First-principles data

| Compound | Theory | Remark | Result | experiment |
|---|---|---|---|---|
| tetragonal HfO2(100) grown on TiO2(110) [P42/mnm] | r²SCAN+rVV10 with HSE06 band edges | - | valence offset (film less substrate) -0.46 eV; conduction offset (film less substrate) 2.47 eV | - |
| F-43m CuBr(110) on P-4m2 Si3Ge(112) [diamond structure (110)] | r²SCAN+rVV10 with HSE06 band edges | not checked against measurements | valence offset (film less substrate) -0.83 eV; conduction offset (film less substrate) 0.54 eV | - |
| I23 Bi12GeO20(110) on Ia-3 In2O3(110) | r²SCAN+rVV10 with HSE06 band edges | - | valence offset (film less substrate) 1.01 eV | - |
| Fd-3m ZnAl2O4(110) on F-43m LiZnN(110) | r²SCAN+rVV10 with HSE06 band edges | - | valence offset (film less substrate) -3.50 eV; conduction offset (film less substrate) 0.64 eV | - |
| cubic CdSe(110) grown on BaGeF6(01-12) | r²SCAN+rVV10 with HSE06 band edges | - | valence offset (film less substrate) 4.82 eV; conduction offset (film less substrate) -2.35 eV | - |
| P-4m2 AlGaAs2(100) [zincblende (110)] on P-4m2 AlInAs2(112) [zincblende (110)], fit 3 | HSE06 | not checked against measurements | valence offset (film less substrate) -0.17 eV; conduction offset (film less substrate) 0.18 eV | - |
| AlInP2(112) [zincblende (110)] grown on CuInS2(110), fit 2 | r²SCAN+rVV10 with HSE06 band edges | not checked against measurements | valence offset (film less substrate) 0.00 eV; conduction offset (film less substrate) 0.99 eV | - |
| MgSiAs2(110) grown on AgGaS2(110) | r²SCAN+rVV10 with HSE06 band edges | not checked against measurements | valence offset (film less substrate) 0.80 eV; conduction offset (film less substrate) 0.28 eV | - |
| In4Se3(010) grown on AlGaAs2(001) [zincblende (100)] | r²SCAN+rVV10 with HSE06 band edges | - | valence offset (film less substrate) 0.02 eV; conduction offset (film less substrate) -1.11 eV | - |
| F-43m InP(100) on P-421m BaTe3(001) | r²SCAN+rVV10 with HSE06 band edges | - | valence offset (film less substrate) 0.06 eV; conduction offset (film less substrate) 0.06 eV | - |
| BeTe(110) grown on Ga2AsP(112) [zincblende (110)], fit 2 | r²SCAN+rVV10 | not checked against measurements | valence offset (film less substrate) 0.05 eV; conduction offset (film less substrate) 0.69 eV | - |
| RuSi(110) grown on AlP(110) | r²SCAN+rVV10 with HSE06 band edges | - | valence offset (film less substrate) 1.44 eV; conduction offset (film less substrate) -0.13 eV | - |
| SnO2(100) grown on GaAs(110) | r²SCAN+rVV10 with HSE06 band edges | - | valence offset (film less substrate) -3.18 eV; conduction offset (film less substrate) -1.64 eV | - |
| InSb(110) grown on Ga2AsP(100) [zincblende (110)] | r²SCAN+rVV10 with HSE06 band edges | - | valence offset (film less substrate) 0.50 eV; conduction offset (film less substrate) -1.17 eV | - |
| AlSb(111)B grown on InAs(111)A, fit 4 | r²SCAN+rVV10 with HSE06 band edges | not checked against measurements | valence offset (film less substrate) 0.17 eV; conduction offset (film less substrate) 1.43 eV | the interface of AlSb with InAs: valence band offset = 0.13 eV (in size), conduction band offset = 1.35 eV (AlSb's edge is the higher, 300 K) |
| monoclinic Al2O3(100) grown on LaSF(001) | r²SCAN+rVV10 with HSE06 band edges | - | valence offset (film less substrate) -0.82 eV; conduction offset (film less substrate) 3.46 eV | - |